First-principles data

| compound | symmetry | system | theory | remark | result |
|---|---|---|---|---|---|
| bare W(110) | - | bis(acetylacetonato)dioxomolybdenum adsorbed on a full inhibitor layer of aniline (bound by aniline → C6H6N* + ½ H2; 2.0 per nm²), 1.48 nm² cell | transition-state theory on r²SCAN+rVV10 | not checked against measurements; with estimated vibrations | Arrhenius activation energy of molecular desorption at 250 °C 4.69 eV; log10 of the prefactor of molecular desorption in s⁻¹ at 250 °C 22.9; lg(k_des/s⁻¹), molecular desorption, T = 150 °C -33.0; lg(k_des/s⁻¹), molecular desorption, T = 250 °C -22.3; lg(k_des/s⁻¹), molecular desorption, T = 350 °C -15.1 |
| near-surface H out-diffusion in Cu(111) | - | H coverage 2.0 atoms/nm², from the most stable site at 2.15–4.3 Å depth to the most stable subsurface site up to 2.15 Å deep, tunneling neglected | BEEF-vdW + harmonic transition-state theory on rescaled rev-vdW-DF2 geometries and vibrations | - | log₁₀ rate constant (s⁻¹) at 200 °C 9.0; log₁₀ rate constant (s⁻¹) at 300 °C 9.7; log₁₀ rate constant (s⁻¹) at 400 °C 10.1 |
| a-InGaZnO₄ | - | O atom (bonded to 2 Ga and 1 Zn; 2.76 Å from the defect) at an O vacancy holding one H (charge -1; as H on metal; the missing O was bonded to 2 Ga and 1 Zn; nearest metals Ga at 1.9 Å, Zn at 2.5 Å, Ga at 2.9 Å, Ga at 3.1 Å and In at 3.6 Å) | LAK on r²SCAN geometries | such values missed their lab check; a learned potential made the glass; metals trap two of the electrons, and in HSE06 such forms are almost never as stable as charge +1; includes a lasting rearrangement of the glass | C_Q (e²qQ/h) of ¹⁷O 5.14 MHz |
| Ru | P63/mmc | adsorbed atomic F on the (0001) surface, unreconstructed, with the A step (close-packed, with a square microfacet), on the vicinal (01-19) surface with terraces 10.5 Å wide on average, between A and B steps in turn, one F per 8.1 Å of step | RPBE on rescaled PBEsol geometries | not checked against measurements | E_terrace − E_step (total energies at the most stable site of each kind, positive if the step is preferred) 0.56 eV; ΔE_step per unit step length (F, terrace → step) -69 meV/Å; dilute-limit Boltzmann estimate of log10(best step site occupancy/best terrace site occupancy) at 25 °C 9.5; dilute-limit Boltzmann estimate of log10(best step site occupancy/best terrace site occupancy) at 200 °C 6.0; dilute-limit Boltzmann estimate of log10(best step site occupancy/best terrace site occupancy) at 400 °C 4.2 |
| scandium-doped GaN, rocksalt phase, doping level 8.33% of cation sites | - | fully relaxed Ga₄₄Sc₄N₄₈ supercell, one special quasi-random structure | LDA | - | lattice parameter a 4.207 Å |
| the coincidence interface of Mo(001) with TiN(001) | - | matched at 8:9 surface cells, rotated by 45°, TiN strained by -0.7% and -0.7% | r²SCAN+rVV10 | not checked against measurements; an idealized interface; a lower structure may exist | work of separation on the Mo side of the interface, with the Mo interfacial layer left behind 5.53 J/m² |
| reaction Ni(dmap)* + H* → Ni* + Hdmap* on Al/Ni-terminated NiAl(110) | - | Hdmap: 1-dimethylamino-2-propanol, dmap: 1-dimethylamino-2-propoxide | r²SCAN+rVV10//rev-vdW-DF2 | this method puts whole depositions too far uphill | reaction energy for separately adsorbed reactants and products 1.56 eV |
| HCl on chlorinated monoclinic HfO₂(-111) with 2.3 terminal and 6.9 bridging Cl per nm² | - | 0.76 intact molecules per nm² | RPA@PBEsol//r²SCAN+rVV10 | not checked against measurements | adsorption energy (negative if bound) -0.20 eV |
| gaseous Zn(NHtBu)2⁺ | - | doublet, cation of: bis(tert-butylamido)zinc | ωB97X-D3(BJ) | - | shortest centre–ligand Zn–N bond distance 1.772 Å; max. central atom-ligand distance d(Zn-N) 1.886 Å; θ(N–Zn–N) 174 degrees |
| orthorhombic Si₂N₂O | Cmc2₁, orthorhombic | O(N)–V(Si) complex, charge 0, spin 1/2, about C1 symmetry, nucleus: O with 2 Si at 1.62 to 1.64 Å, 2.73 Å from the atom with the most spin | HSE | - | atomic p spin population ρp (PAW sphere) 0.010 electrons |
| rock salt MgO | - | Au(Mg) defect, q = +1, S = 2/2, without phonon–carrier scattering, n_def = 1×10²⁰ cm⁻³ | PBEsol (partly with r²SCAN force constants) + T-matrix and Boltzmann transport | the same calculation in r2SCAN missed its lab check on dopants that give free carriers; leaves out scattering by the defect's spin or reorientation | average inverse relaxation time for phonon-defect scattering at 2 THz (mass term only) 14 ns⁻¹; average inverse relaxation time for phonon-defect scattering at 3 THz (mass term only) 620 ns⁻¹; average inverse relaxation time for phonon-defect scattering at 4 THz (mass term only) 150 ns⁻¹; average inverse relaxation time for phonon-defect scattering at 6 THz (mass term only) 44 ns⁻¹; average inverse relaxation time for phonon-defect scattering at 8 THz (mass term only) 25 ns⁻¹; average inverse relaxation time for phonon-defect scattering at 12 THz (mass term only) 20 ns⁻¹ |
| vacancy-compensated Gd-doped Pca2₁ HfO₂, Gd on 12.5% of cation sites and vacancies on 3.12% of O sites | - | (111) film, +2% epitaxial strain, one Hf₂₈Gd₄O₆₂ SQS supercell | LDA | not checked against measurements; the polar phase is strongly distorted | lattice parameter a 5.223 Å; lattice parameter b 5.068 Å; lattice constant c 5.097 Å |
| Cl-capped Si(100)-(2×1) dimer surface, one Cl per dimer atom, after F substitution of 5.1 Cl per square nanometre | - | removal of one surface atom as SiF4(g), cell area 1.18 nm² | r²SCAN+rVV10 | not checked against measurements; an upper bound | lowest-energy removal cost among the sites examined, any ligands taken off the surface 4.29 eV |
| CH(ads) on δ-Ni₂Si(100), Ni termination, axes chosen so that b < a < c | - | A = 1.05 nm² | optB88-vdW//rev-vdW-DF2 | not checked against measurements; the surface itself rearranges; at best metastable in rev-vdW-DF2 | ΔEf per adsorbate at 9.6 nm^-2 vs. CH₄(g) and H₂(g), mean 2.11 eV |
| hexagonal BaGaGe | P6₃/mmc, hexagonal | geometry optimized at the r²SCAN level | LAK | - | resistivity–mean free path product for transport along a, constant-λ approximation 25.5 ×10⁻¹⁶ Ω m²; resistivity–mean free path product for transport along c, constant-λ approximation 28.7 ×10⁻¹⁶ Ω m²; resistivity × mean free path (constant MFP, based on direction-averaged conductivity) 26.5 ×10⁻¹⁶ Ω m² |
| gas-phase silylation Ti(N(CH3)2)3Cp + Si2H6 → Ti(N(CH3)2)2(SiH3)Cp + SiH3N(CH3)2 | - | - | r²SCAN-D4//ωB97X-D3(BJ) | not checked against measurements | H(products) − H(reactants) at 298 K 20.9 kJ/mol |
| oxygen vacancy (V_O) in amorphous indium gallium zinc oxide with In:Ga:Zn = 3:1:2 | - | mean value over the sites | DD-PBE0 + transition-state theory with r²SCAN prefactors | a learned potential made the glass; not checked against measurements | log10 of the vacancy jump rate in Hz at 100 °C, lowest-barrier jump, charge state +2 4.0; log10 of the vacancy jump rate in Hz at 250 °C, lowest-barrier jump, charge state +2 6.5; log10 of the vacancy jump rate in Hz at 400 °C, lowest-barrier jump, charge state +2 8.0 |
| layered hexagonal Al₀.₆₇Sc₀.₃₃N (layers constrained to be planar) co-doped with 2.08% Mg on the cation sublattice and 2.08% O on the anion sublattice | - | fully relaxed Al₃₁Sc₁₆MgN₄₇O supercell, one special quasi-random structure | r²SCAN+rVV10 | - | effective coordination number of Al 4.6; mean Al bond length 1.975 Å; effective coordination number of Sc 4.9; mean Sc bond length 2.108 Å; effective coordination number of Mg 4.7; mean Mg bond length 2.101 Å |
| gas-phase dissociation Mg(NMe2) → Mg + NMe2 | - | - | r²SCAN-D4//ωB97X-D3(BJ) | not checked against measurements | BDE at 0 K 1.34 eV |
| unimolecular decomposition GeCl₃(NSi₂H₆)⁻ → NSi₂H₆ + GeCl₃⁻ in vacuum | - | - | ωB97M-V//ωB97X-D3(BJ) | not checked against measurements | 0 K dissociation energy 1.64 eV |
| CH₃C(CH₃)NCHCH on Si-terminated NiSi₂(111) | - | - | rev-vdW-DF2 | this method missed its lab check | formation energy E_f with respect to gaseous CH₄, NH₃ and H₂ 4.83 eV |
| adsorbed TaNI on ε-TaN(10-11) (N termination) | - | - | rev-vdW-DF2 | - | net adsorbate charge (Bader partitioning of the electron density) 0.03 e; adsorption-induced work function change at a coverage of one adsorbate per 1.12 nm² 0.29 eV; highest harmonic wavenumber of the adsorbate 683 cm⁻¹ |
| amorphous oxide of Ga and Zn in the atomic ratio 1:5 | - | O atom (of a hydroxyl; neighbours Zn at 1.92 Å (which has 4 O), Zn at 2.03 Å (4 O), Zn at 2.14 Å (4 O); H at 0.993 Å; 0.99 Å from the defect) at interstitial H (charge -1; as a hydroxyl; nearest metals Zn at 2.4 Å, Zn at 2.4 Å, Zn at 2.6 Å, Zn at 2.6 Å and Zn at 2.7 Å) | HSE06 on r²SCAN geometries | such values missed their lab check; a learned potential made the glass; metals trap two of the electrons, and in HSE06 such forms are almost never as stable as charge +1; includes a lasting rearrangement of the glass | C_Q (e²qQ/h) of ¹⁷O -5.07 MHz; asymmetry ηQ of the quadrupole coupling tensor 0.76 |
| Mo(110), with half a layer of O in threefold hollows (2×1) | - | Si atom (bonded to 2 H and 2 I) of intact adsorbed SiH2I2, coverage 0.89 per nm² | r²SCAN ΔSCF on r²SCAN+rVV10 geometries | not checked against measurements; at best metastable, as a reacted form is lower | Si 2p3/2 core-level shift (CLS) referenced to Si with 2 H and 2 I neighbors in the free SiH₂I₂ molecule, with the adsorbate-free substrate's work function added -1.52 eV; Si 2p3/2 core-level shift in the initial-state approximation, referenced to Si with 2 H and 2 I bonded neighbors in gaseous SiH₂I₂, with the pre-adsorption work function added 1.00 eV; final-state (screening) part of the Si 2p3/2 shift (relative to Si bonded to 2 H and 2 I in gaseous SiH2I2, after adding the adsorbate-free surface's work function) -2.52 eV |
| InF₃(01-12) | - | reaction In* + 3 F* + 2 C2H6(g) → In vacancy + InF(C2H5)2(g) + 2 HF(g) at a top In atom (originally bonded to 6 F), cell area 1.17 nm² | HSE06-D3(BJ)//r²SCAN+rVV10 | r2SCAN+rVV10 missed its lab check on which materials etch | overall ΔE per removed atom 6.08 eV |
| β-Si₃N₄ | - | S(N) defect, N position 2c on the triad axis, defect with net charge +1 | r²SCAN | - | S off-site displacement Δr 0.00 Å |
| bare TiN(100) | - | reaction [C6H6N]* + RuCp2 → C5H5* + [C6H6N]Ru(C5H5) (RuCp2 = bis(cyclopentadienyl)ruthenium) at a full inhibitor layer of aniline (bound by aniline → C6H6N* + ½ H2; 4.5 per nm²), 1.78 nm² cell | r²SCAN+rVV10 | not checked against measurements; from a constrained structure, not a true saddle | apparent barrier (transition state vs. separated reactants) 4.28 eV |
| atomic F overlayer on the Hf-N co-terminated (100) face of HfN | - | A = 1.03 nm² | RPBE//rev-vdW-DF2 | not checked against measurements; the surface itself rearranges; the program warned about an electronic state | average formation energy per adsorbate at a coverage of 13.6 nm⁻², relative to gas-phase F₂ -4.27 eV; average formation energy per adsorbate at a coverage of 15.6 nm⁻², relative to gas-phase F₂ -4.14 eV |
| amorphous phase of In-Ga-Zn-O with 1:3:6 cation stoichiometry | - | Ga atom (bonded to 4 O at 1.79 to 1.92 Å), pristine, quenched model 2 | r²SCAN with semicore states | such values missed their lab check; a learned potential made the glass | nuclear quadrupole coupling constant C_Q of ⁷¹Ga -23.7 MHz |
| GaN (P63mc) with O on 2.78% of the N sites (1.2×10²¹ cm⁻³) | - | periodic array of neutral dopants, at the undoped r2SCAN lattice, no spin-orbit coupling | HSE06 on r²SCAN geometries | this method missed its lab check | computed bandgap shift of the undoped host with the same number of added electrons and a uniform compensating background -0.132 eV; increase in the absorption threshold energy on adding the same number of electrons to the undoped host in jellium 1.437 eV; optical effective mass of the undoped host with the same number of electrons added in a jellium background 0.436 m_e; unscreened plasma energy ħω_p of the undoped host at the same electron density in jellium 1.96 eV |
| hydroxylated m-ZrO₂(-111) with 4.5 × 10¹⁴ bridging OH/cm² | - | reaction O-H* + Mo(MeCp)(CO)2(NO) → O-Mo(CO)2(NO)* + MeCpH (Mo(MeCp)(CO)2(NO) = dicarbonyl(methylcyclopentadienyl)(nitrosyl)molybdenum), supercell area of 1.33 nm² | r²SCAN+rVV10 | - | Bader charge of the reacting O atom at the transition state -1.22 e; Bader charge of the reacting H atom at the transition state 0.34 e; Bader charge of the reacting Mo atom at the transition state 1.69 e |
| clean Si(001) 2×1 | - | reaction Ge2H6(g) → Ge2H5* + H* (dissociative adsorption) at the two atoms of one dimer (bare Ge and bare Ge), surface supercell of 2.36 nm² | HSE06-D3(BJ)//r²SCAN+rVV10 | r2SCAN+rVV10 missed its lab check on barriers; a barrierless path may exist | ΔE‡ (from the adsorbed state) 0.71 eV; apparent activation energy (TS relative to the separated reactants) -0.21 eV; reverse barrier 2.10 eV; effective energy barrier (largest climb from any state to any later state on the path) 0.71 eV |